Calculated properties

When LiOH(001) covered by RbAu(100) is calculated with r2SCAN+rVV10, the interface separation energy is 0.33 J/m², the minimum distance across the interface d$_{min}$ is 2.63 Å and the interfacial dipole is -0.12 eV.
When CoF2(101) on a BaNiO3(10-10) substrate is calculated with r2SCAN+rVV10, the interface separation energy is 0.74 J/m², the minimum distance across the interface d$_{min}$ is 2.12 Å and the interfacial dipole is 2.12 eV.